NbSnS2Se2 [P-3m1, No. 164] (under biaxial strain of +1% in the (0001) plane) was studied in r2SCAN+D3(BJ), where its volume equals 22.7 Å³ per atom. chalcopyrite-type zinc silicon phosphide (under biaxial strain of -1.6% in the (110) plane) was studied in r²SCAN, where its volume equals 18.5 Å³ per atom.